Task: estimate the GGA-PBEsol result for the neutral point defect S_Se in a sheet of TiSSe (36-atom simulation cell, with respect to the elemental phases).
Answer: energy of formation -0.32 eV

Q: What does PET-OMat-S (machine-learned potential) give for the neutral point defect N_i in Ti6SeS5 [P-6m2, hexagonal] (36-atom simulation cell, with respect to the elemental phases)?
A: The energy of formation is 1.20 eV.

Q: What does MACE-MPA-0+D3(BJ) (machine-learned potential) give for the neutral point defect V_Rb in NiRbCl3 [P63/mmc, hexagonal] (30-atom simulation cell, with respect to the elemental phases)?
A: The energy of formation is 4.11 eV.

Task: estimate the revTPSS result for the neutral point defect V_Tl in TlPd5As [P4/mmm, tetragonal] (28-atom simulation cell, with respect to the elemental phases) (remark: doubtful: it includes the strain energy of another functional's geometry).
Answer: energy of formation 3.21 eV

Task: estimate the GGA-PBEsol result for the neutral point defect V_C (next to 3 Si and 1 Ta) in NbTaSi2C4 [P3m1, trigonal] (32-atom simulation cell, with respect to the elemental phases).
Answer: energy of formation 1.79 eV

Task: estimate the GGA-PBE result for the neutral point defect O_i in Al6ZnPd [Pmmm, orthorhombic] (32-atom simulation cell, with respect to the elemental phases).
Answer: energy of formation -3.24 eV

Task: estimate the PET-OMAD-S (machine-learned potential) result for the neutral point defect Li_i in 3R-CuScO2 (28-atom simulation cell, with respect to the elemental phases).
Answer: energy of formation -0.50 eV

Q: What does DFT-LDA give for the neutral point defect Ga_i in ordered Ga0.2Al0.8Sb [Cm, monoclinic] (30-atom simulation cell, with respect to the elemental phases) (remark: doubtful: it includes the strain energy of another functional's geometry)?
A: The energy of formation is 1.25 eV.

Task: estimate the PET-MAD-S 1.6 (machine-learned potential) result for the neutral point defect V_Ta (site 2 of 2) in ordered Ta0.75Nb0.25S2 [C2/m, monoclinic] (24-atom simulation cell, with respect to the elemental phases) (remark: doubtful: it includes the strain energy of another functional's geometry).
Answer: energy of formation 5.03 eV

Q: What does DFT-LDA give for the neutral point defect V_Te (site 4 of 4) in MoW3Se4Te4 [P3m1, trigonal] (36-atom simulation cell, with respect to the elemental phases) (remark: doubtful: it includes the strain energy of another functional's geometry)?
A: The energy of formation is 2.81 eV.

Task: estimate the DFT-LDA result for the neutral point defect V_P (site 4 of 5) in ordered Ga0.4Al0.6P [Cm, monoclinic] (30-atom simulation cell, with respect to the elemental phases) (remark: doubtful: it includes the strain energy of another functional's geometry).
Answer: energy of formation 4.19 eV

Q: What does GGA-PBE give for a neutral Si-on-Ge antisite (site 1 of 3) in Ge3Si3N8 [Cc] (28-atom cell, from the pure elements)?
A: The energy of formation is -2.30 eV.

Task: estimate the r²SCAN+rVV10 result for the neutral point defect V_Zn (site 2 of 3) in Zn3Mg3S5Se [P3m1, trigonal] (48-atom simulation cell, with respect to the elemental phases) (remark: doubtful: it includes the strain energy of another functional's geometry).
Answer: energy of formation 4.66 eV

Task: estimate the MACE-MPA-0 (machine-learned potential) result for the neutral point defect V_Au (site 4 of 4) in Au7InO4 [C2/m, monoclinic] (36-atom simulation cell, with respect to the elemental phases).
Answer: energy of formation -0.47 eV

Q: What does PET-MAD-S 1.6 (machine-learned potential) give for the neutral point defect Ge_Si (site 2 of 3) in ordered Ge0.7Si0.3 [R3m, rhombohedral] (supercell of 30 atoms, under silicon-rich conditions)?
A: The energy of formation is -0.06 eV.

Task: estimate the GGA-PBEsol result for the neutral point defect Cd_Te in ZnCd3S2Te2 [Cmm2, orthorhombic] (32-atom simulation cell, with respect to the elemental phases).
Answer: energy of formation 1.90 eV